Mg₆PtCu₅ (space group No. 65) by DFT (r2SCAN) -> formation enthalpy -0.21 eV per atom
Cs₂Y₂NpSe₆ (space group No. 12) by r²SCAN+rVV10 -> electron effective mass m_n* (density of states) 7.5 m₀, effective density of states for electrons at T = 300 K 5.1e+20 cm^-3, energy distance to the next-lowest conduction band with the same spin orientation 0.00 eV, effective mass of holes 5.6 m₀, hole DOS mass m_dh 7.9 m₀, hole effective density of states (Nv) at 300 K 5.6e+20 cm^-3
Pd₃Au₂Ga (space group No. 65) by DFT (r2SCAN) -> ε′(633 nm) -6.9, imaginary part of the dielectric function at 633 nm 17
C11H12OS2 (space group P-1) by r²SCAN+rVV10 -> electron effective mass m_n* (density of states) 13 m₀, effective density of states for electrons at T = 300 K 1.2e+21 cm^-3, CB1–CB2 separation 0.10 eV, effective mass of holes 7.3 m₀, hole DOS mass m_dh 7.1 m₀, hole effective density of states (Nv) at 300 K 4.7e+20 cm^-3
AgCoTe₂ (space group No. 166) by r²SCAN+rVV10 -> Ag 4d PDOS per atom integrated over occupied states 9.8, DOS-weighted average of E − E_F over occupied Ag 4d states -4.78 eV, Co 3d PDOS per atom integrated over occupied states 7.9, DOS-weighted average of E − E_F over occupied Co 3d states -2.13 eV, Te 5s PDOS per atom integrated over occupied states 1.8, DOS-weighted average of E − E_F over occupied Te 5s states -12.14 eV
TlNdTe₂ (space group No. 166) by r²SCAN+rVV10 shifted to the HSE06 gap -> n_o(589 nm) 3.52, n (E ∥ c, λ = 589 nm) 3.54
ZnInGa5 (space group P4/mmm) by DFT (r2SCAN) -> free-carrier plasma frequency 8.98 eV, r.m.s. Fermi speed 12.6 ×10⁵ m/s, ρλ 8.08 ×10⁻¹⁶ Ω m², minimum plasma energy ħω_p 8.31 eV, Drude plasma energy (maximum over directions) 9.29 eV, product of resistivity and electron mean free path along the most favourable axis 7.65 ×10⁻¹⁶ Ω m²
RbNa₅Be₈O₁₁ (space group No. 2) by DFT (r2SCAN) -> elastic constant C45 1.8 GPa, elastic constant C46 -11.4 GPa, elastic constant C56 3.5 GPa
La₂Cu₂Ga (space group No. 71) by DFT (r2SCAN) -> La 5d PDOS per atom integrated over occupied states 2.3, DOS-weighted average of E − E_F over occupied La 5d states -1.93 eV, La 4f PDOS per atom integrated over occupied states 0.2, DOS-weighted average of E − E_F over occupied La 4f states -1.47 eV, Cu 3d PDOS per atom integrated over occupied states 9.7, DOS-weighted average of E − E_F over occupied Cu 3d states -3.30 eV
NaIn₂UBr₆ (space group No. 146) by hybrid DFT (HSE06) -> calculated min. direct gap 2.89 eV
YSc2AuC (space group P4/mmm) by DFT (r2SCAN) -> intensity reflection coefficient at 450 nm 47 %, intensity reflection coefficient at 550 nm 41 %, intensity reflection coefficient at 633 nm 43 %, intensity reflection coefficient at 650 nm 43 %
Na₄MnSc₃Te₈ (space group No. 166) by r²SCAN+rVV10 -> site-projected magnetic moment of Mn 4.22 Bohr magnetons